Calculated properties

vacancy of Se beside a vacancy of Se across the layer in free-standing monolayer 2H-WSe2; rev-vdW-DF2 (remark: not checked against measurements); ΔH_f (neutral, Δμ_Se = 0, bulk Se reference): 4.85 eV; formation energy of the neutral defect under W-rich conditions: 3.37 eV; formation energy of the neutral defect under Se-rich conditions: 4.85 eV
Ta on Mo's site in free-standing monolayer MoS2 (2H) under 4% biaxial tension; rev-vdW-DF2 (remark: not checked against measurements); neutral formation energy from bcc Ta and bcc Mo: -0.81 eV